Computed values

| Formula | System | Theory | Remark | Stable charge across the gap of diamond [e] |
|---|---|---|---|---|
| C dangling bond (backed by three C) with added H near the interface of SiO2 on diamond(111) | 0.9 Å into the diamond from interface 2 | r²SCAN | one site in one model; shallow levels aren't counted; a lower structure may be missing | 0.00 |